Calculated properties

Within r2SCAN+rVV10, SrSnCl4 (I-4m2) is found to have a closest Sn–Cl contact distance of 2.83 Å and a closest Sr–Cl contact distance of 2.85 Å.
Within DFT-r2SCAN, triclinic Au<sub>13</sub>Ga<sub>2</sub> (P-1) is found to have a closest Au–Ga contact distance of 2.57 Å and an Au–Au nearest-neighbor distance of 2.77 Å.
Within DFT-r2SCAN, monoclinic Mg<sub>17</sub>RhAl<sub>11</sub> (Cm) is found to have a closest Rh–Al contact distance of 2.51 Å, an Al–Al nearest-neighbor distance of 2.65 Å, a closest Mg–Rh contact distance of 2.78 Å, a closest Mg–Al contact distance of 2.85 Å and a Mg–Mg nearest-neighbor distance of 2.95 Å.
Within r2SCAN+U+rVV10, RbCo2CrCl8 (R-3) is found to have a closest Co–Cl contact distance of 2.20 Å, a closest Cr–Cl contact distance of 2.36 Å and a closest Rb–Cl contact distance of 3.55 Å.
monoclinic Ti<sub>3</sub>TaMo (C2/m) was studied in DFT-r2SCAN, where its closest Ti–Mo contact distance equals 2.66 Å, its closest Ta–Mo contact distance equals 2.70 Å and its Ti–Ti nearest-neighbor distance equals 2.83 Å.
Within r2SCAN+rVV10, tetragonal Sr<sub>4</sub>MnP<sub>4</sub> (P4<sub>2</sub>/nmc) is found to have a closest Mn–P contact distance of 2.31 Å and a closest Sr–P contact distance of 3.11 Å.
orthorhombic ScPuO<sub>3</sub> (Pnma) was studied in r2SCAN+U, where its closest Sc–O contact distance equals 2.09 Å and its closest Pu–O contact distance equals 2.33 Å.
BiSc5Se4 (Immm) was studied in DFT-r2SCAN, where its closest Sc–Se contact distance equals 2.70 Å and its closest Bi–Sc contact distance equals 2.80 Å.
orthorhombic Y<sub>2</sub>Co<sub>2</sub>NiB<sub>6</sub> (Cmmm) was studied in DFT-r2SCAN, where its B–B nearest-neighbor distance equals 1.73 Å, its closest Co–B contact distance equals 2.14 Å, its closest Ni–B contact distance equals 2.19 Å and its closest Y–B contact distance equals 2.72 Å.
monoclinic Co<sub>2</sub>AsP (P2<sub>1</sub>/m) was studied in DFT-r2SCAN, where its closest Co–P contact distance equals 2.18 Å and its closest Co–As contact distance equals 2.32 Å.
Within DFT-r2SCAN, cubic Sc<sub>2</sub>MgIn (Fm-3m) is found to have a closest Sc–In contact distance of 3.08 Å and a closest Sc–Mg contact distance of 3.08 Å.
monoclinic KCuPO<sub>4</sub>·H<sub>2</sub>O (P2<sub>1</sub>/c) was studied in DFT-r2SCAN, where its closest H–O contact distance equals 0.98 Å, its closest P–O contact distance equals 1.51 Å, its closest Cu–O contact distance equals 1.91 Å and its closest K–O contact distance equals 2.69 Å.
triclinic C<sub>16</sub>H<sub>26</sub>N<sub>2</sub>O<sub>7</sub> (P1) was studied in r2SCAN+rVV10, where its closest H–O contact distance equals 0.97 Å, its closest H–N contact distance equals 1.03 Å, its closest C–H contact distance equals 1.08 Å, its closest C–O contact distance equals 1.22 Å and its closest C–N contact distance equals 1.34 Å.
Within DFT-r2SCAN, Cu4ZnAl (C2/m) is found to have a Cu–Cu nearest-neighbor distance of 2.53 Å, a closest Cu–Zn contact distance of 2.53 Å and a closest Cu–Al contact distance of 2.54 Å.
monoclinic Tl<sub>2</sub>HgNpBr<sub>8</sub> (P2/m) was studied in r2SCAN+U, where its closest Hg–Br contact distance equals 2.46 Å, its closest Np–Br contact distance equals 2.77 Å and its closest Tl–Br contact distance equals 3.21 Å.
Within DFT-r2SCAN, hexagonal ScRh<sub>6</sub>Si<sub>4</sub> (P-6m2) is found to have a closest Rh–Si contact distance of 2.37 Å and a closest Sc–Rh contact distance of 3.00 Å.
Within DFT-r2SCAN, Cs3 Nb2 O8 Pu1 (P-3m1, #164) is found to have a closest Nb–O contact distance of 1.79 Å, a closest Pu–O contact distance of 2.37 Å and a closest Cs–O contact distance of 2.84 Å.
Within DFT-r2SCAN, monoclinic Pd<sub>13</sub>Ga<sub>5</sub> (C2/m) is found to have a closest Pd–Ga contact distance of 2.51 Å.
Within DFT-r2SCAN, tetragonal Sc<sub>2</sub>Co (I4/mcm) is found to have a closest Sc–Co contact distance of 2.71 Å.
Within DFT-r2SCAN, monoclinic CuMnGaS<sub>3</sub> (Cm) is found to have a closest Ga–S contact distance of 2.24 Å, a closest Cu–S contact distance of 2.28 Å and a closest Mn–S contact distance of 2.38 Å.
Tb5As2O10Cl (C2/m) was studied in DFT-r2SCAN, where its closest As–O contact distance equals 1.76 Å, its closest Tb–O contact distance equals 2.21 Å and its closest As–Cl contact distance equals 3.09 Å.
Within r2SCAN+U, orthorhombic CaCuO<sub>2</sub> (Cmcm) is found to have a closest Cu–O contact distance of 1.91 Å and a closest Ca–O contact distance of 2.29 Å.
Within DFT-r2SCAN, hexagonal Ti<sub>2</sub>Zn<sub>2</sub>GaAl (P-6m2) is found to have a closest Zn–Al contact distance of 2.44 Å, a closest Zn–Ga contact distance of 2.44 Å and a closest Ti–Zn contact distance of 2.84 Å.
Dy2CBrCl (P3m1) was studied in r2SCAN+rVV10, where its closest Dy–C contact distance equals 2.52 Å, its closest Dy–Cl contact distance equals 2.75 Å and its closest Dy–Br contact distance equals 2.88 Å.
Within r2SCAN+rVV10, tetragonal Cs<sub>2</sub>AgICl<sub>6</sub> (I4/mmm) is found to have a closest Ag–Cl contact distance of 2.37 Å, a closest I–Cl contact distance of 2.52 Å and a closest Cs–Cl contact distance of 3.87 Å.
Within r2SCAN+rVV10, La6AsTe5 (C2/m) is found to have a closest La–As contact distance of 3.02 Å and a closest La–Te contact distance of 3.21 Å.
Within DFT-r2SCAN, monoclinic VNi<sub>6</sub>Rh<sub>2</sub> (C2/m) is found to have a Ni–Ni nearest-neighbor distance of 2.45 Å and a closest V–Rh contact distance of 2.48 Å.
trigonal RbLiZrF<sub>6</sub> (P-31c) was studied in DFT-r2SCAN, where its closest Zr–F contact distance equals 2.02 Å, its closest Li–F contact distance equals 2.04 Å and its closest Rb–F contact distance equals 2.82 Å.
Ce1 I6 Li2 Rb1 (R3, #146) was studied in r2SCAN+U, where its closest Li–I contact distance equals 2.96 Å, its closest Ce–I contact distance equals 3.16 Å and its closest Rb–I contact distance equals 3.53 Å.
rhombohedral TlBiZn<sub>2</sub>Cl<sub>8</sub> (R-3) was studied in r2SCAN+rVV10, where its closest Zn–Cl contact distance equals 2.18 Å, its closest Bi–Cl contact distance equals 2.72 Å and its closest Tl–Cl contact distance equals 3.56 Å.
Within DFT-r2SCAN, CaMg4Pd5 (P4/mmm) is found to have a closest Mg–Pd contact distance of 2.72 Å and a closest Ca–Pd contact distance of 3.04 Å.
hexagonal Ca<sub>3</sub>InO (P6<sub>3</sub>/mmc) was studied in DFT-r2SCAN, where its closest Ca–O contact distance equals 2.38 Å and its closest Ca–In contact distance equals 3.45 Å.